Simulation summary

We ran PBE on HfZr2N2 (space group P2/m) and found that its mean density of states in a window of roughly ±0.4 eV centred on EF is 0.472 states/eV per atom and its energy of mixing ΔE_mix (reference states: Hf₃N₂ and Zr₃N₂, both in space group R3̄m) is -4.427 meV/atom. When IrCoPd₂As₂ (space group Pmn2₁, #31) is calculated with revPBE (remark: doubtful: it includes the strain energy of another functional's geometry), the formation energy per atom is -0.22 eV atom⁻¹. When a neutral tin vacancy (V_Sn) (next to 3 C) in Sn₃Si₅C₄Ge₄ (space group P3m1, #156) (periodic cell with 48 atoms) is calculated with PBEsol, the mean density of states in a window of roughly ±0.4 eV centred on EF is 0.216 states/eV per atom. When a freestanding sheet of TiSnS₄ is calculated with PBEsol, the mean density of states in a window of roughly ±0.4 eV centred on EF is 0.179 states/eV per atom. We ran PBEsol+D3(BJ) on Na2Li4CdCl8 (space group I4/mmm) (remark: doubtful: the cell and its end members may not have kept one structure) and found that its energy of mixing ΔE_mix (reference states: Na₆CdCl₈ and Li₆CdCl₈, both in space group Fm3̄m) is 26.46 meV/atom. When Pb₃S₂Se (space group P3̄m1, #164) is calculated with PBEsol (remark: without LO-TO splitting), the ω_max(Γ) is 228 1/cm. When the (010) surface plane of ordered Ge₀.₅Si₀.₅O₂ (space group Cmmm, #65) (12.3 Å thick) is calculated with PBE, the electron affinity (EA) is 5.97 eV. We ran PBE+D3 on the (010) surface of Lu2InAl2As (space group Amm2) (8.4 Å film) and found that its mean density of states in a window of roughly ±0.2 eV centred on EF is 0.331 states/eV per atom. We ran PBE on molybdenum-site tantalum (Ta_Mo) in a sheet of MoO₃ (25% Ta doping) and found that its total spin moment per cell is 1 μ_B and its largest local spin magnetic moment μ_spin is 0.555 μ_B. When a neutral sulfur vacancy (V_S) (site 2 of 2) in 3R-MoS₂ (space group R3m, #160) (36-atom simulation cell, +1.5% equibiaxial strain parallel to (0001)) is calculated with HSE06@PBE (remark: doubtful), the calculated maximum gap around the Fermi energy is 0.715 eV. We ran LDA on Al4As3P (space group Pm) and found that its highest phonon frequency at q = 0 for the cell used in the calculation is 413.5 1/cm and its energy of mixing ΔE_mix (reference states: AlP and AlAs, both in space group R3̄m) is 10.56 meV/atom. We ran PET-OMAD-S (machine-learned potential) on the (001) surface plane of TaNb₂C₃ (space group Immm, #71) (14.3 Å thick) and found that its surface energy is 3.14 J/m2.